First-principles data

| formula | symmetry | case | theory | lattice constant a [angstrom] | average distance from the dopant site to its 4 nearest neighbors [angstrom] | relative change in mean atomic volume [%] |
|---|---|---|---|---|---|---|
| CoGaSn | F-43m | Zn substituting for Ga, 1 in 8 | DFT-r2SCAN | 5.876 | 2.578 | -0.071 |